## MgRePd6 in I4mm
r²SCAN results
formation energy: -0.15 eV per atom

## F6 K1 Rh1 in #148, -1% biaxial strain in the (10-10) plane
PET-OMat-S (machine-learned potential) results
volume: 15.7 Å³ per atom

## K1 O1 S2 V2 in #123
LDA results
density of states within about 0.4 eV of the Fermi level: 0.355 states/eV per atom

## Ge5 In7 in #25
PET-MAD-S 1.6 (machine-learned potential) results
volume: 23.3 Å³ per atom

## Cd1 Ga1 Ge1 In1 N4 in #82, -2% uniaxial strain along [100]
PBEsol results
hole mass (harmonic mean over directions): 0.226 m_e
energy relative to the unstrained cell: 2.110 meV/atom
uniaxial stress, positive in tension: -2.434 GPa

## Al1 Ca1 Pt2 Si1 in #129
r²SCAN results
lowest optical phonon at the zone centre (negative if imaginary): 59.36 cm⁻¹

## Na2 S2 Sb1 Sc1 Se2 in #10
HSE06 results
mean electron effective mass: 0.38 electron masses

## ordered Ag4Al1.5Ga1.5 in #6, Pm order with 42% unlike pairs
rMS-RPBEl results
density of states within about 0.4 eV of the Fermi level: 0.281 states/eV per atom

## Ba2 Cl2 Cu1 O2 in #139, on the lattice of Sr2CuO2Cl2
r2SCAN+rVV10 results
mean distance to the nearest neighbour: 2.444 Å
mean distance from the Ba site to its 4 nearest neighbours: 2.657 Å

## Ca2NbN3 in C2/c, -1% biaxial strain in the (010) plane
r²SCAN results
energy relative to the unstrained cell: 1.875 meV/atom
mean in-plane stress, positive in tension: -1.691 GPa

## Hf2 Nb1 Tl1 in #63
HISS results
density of states within about 0.2 eV of the Fermi level: 0.675 states/eV per atom

## Al1 Au1 S2 in #84
PBEsol results
remark: doubtful: it relaxed to a cell whose proportions differ from the given one's by over 8%
hole mass (harmonic mean over directions): 0.735 m_e
shear modulus (Hill average): 7.91 GPa
Young's modulus (Hill average): 19.73 GPa
elastic constant C11: 15.84 GPa
elastic constant C12: 3.78 GPa

## As3 B5 P1 Sb1 in #160, -1% biaxial strain in the (0001) plane
r²SCAN results
strain normal to the (0001) plane: 0.225 %

## Al4 Cu1 Ir3 in #139, I4/mmm order with 42% unlike pairs
WC results
density of states within about 0.4 eV of the Fermi level: 0.282 states/eV per atom

## ordered Mg0.25Cd0.25Hg0.5Se in #160, R3m order with 20% unlike pairs
LDA results
theoretical band gap: 0.00 eV

## C4 O2 S4 in #14
r2SCAN+D3(BJ) results
mean electron effective mass: 2.30 electron masses

## B3 Cr1 in #166
PBEsol results
density of states within about 0.2 eV of the Fermi level: 0.204 states/eV per atom
shear modulus (Hill average): 177.1 GPa
Young's modulus (Hill average): 434.9 GPa
elastic constant C11: 575.5 GPa
elastic constant C12: 163.3 GPa
elastic constant C13: 194.7 GPa

## ordered Al0.5Ga0.5Te in #8
HSE06+D3 results
remark: doubtful
mean electron effective mass: 0.27 electron masses

## Au4 Cu5 Hf1 in #12
SevenNet-0 (machine-learned potential) results
formation energy: -0.15 eV per atom

## Al4 Mg1 Pd5 in #123, -3% biaxial strain in the (100) plane
SCAN results
theoretical band gap: 0.00 eV

## TiNBr in R-3m, -0.75% biaxial strain in the (0001) plane
TASK results
hole mass (harmonic mean over directions): 1.139 m_e

## Ag1 Ni1 in #123
PBEsol results
remark: doubtful
reflectance at 589 nm: 54.42 %
extinction coefficient at 589 nm: 3.077

## As2 C2 Nb1 Zr5 in #38, on the lattice of Ti5NbC2As2
r²SCAN results
mean distance to the nearest neighbour: 2.233 Å
mean distance from the Zr site to its 2 nearest neighbours: 2.195 Å

## Ag5 Ni3 Pt1 in #44, spins ferromagnetic
vdW-DF-C09 results
net magnetic moment: 0.13 μB per atom